Within vdW-DF3-opt2, Ta3S2 in I4/mmm, tetragonal is found to have a N(E) within ~0.4 eV of E_F of 0.540 states/eV per atom.